At the DFT-HSE06 level, ZrTaIr2(110) (space group #123) (8.4 Å film) shows a calculated band gap of 0.00 eV. According to TASK, the (001) surface of PbPo (space group Fm-3m) (16.4 Å film) has a calculated smallest direct gap of 1.223 eV. At the DFT-PBEsol level, TiIr4Al5(110) (space group #123) (4.2 Å film) shows a density of states within about 0.2 eV of the Fermi level of 0.816 states/eV per atom. According to DFT-r2SCAN, neutral Ru on the Ir site in Hf3Ru2Ir (space group #123) (24-atom cell) has a density of states within about 0.4 eV of the Fermi level of 0.473 states/eV per atom.